Simulation summary

| Compound | System | Method | Remark | Result |
|---|---|---|---|---|
| pseudomorphic Rh on Pd(110) | 3 monolayers | r2SCAN+rVV10 | the slab's magnetism may be an artefact | work function Φ 4.65 eV; shortest bond from the contact layer to a substrate Pd atom 2.71 Å; Bader charge per atom in the first layer 0.07 e; absolute Hirshfeld spin moment per atom of the top layer 1.02 Bohr magnetons; d-band center of the top layer relative to the Fermi level -1.87 eV |
| beta-trisilicon tetranitride | Si-site Bi, M_tot = 1 μ_B at q = 0, M_tot = 0 μ_B at q = -1, metastable state at q = 0 | r²SCAN | it has rearranged away from the named sites; one charge is never the lowest (negative U); such energies were too low in their lab check | vertical transition energy for radiative electron capture, initial charge state 0 2.92 eV; vertical photoionization energy for electron emission from charge state -1 4.56 eV; vertical transition energy for radiative hole capture, initial charge state -1 0.43 eV; vertical photoionisation energy for hole release from charge state 0 2.07 eV |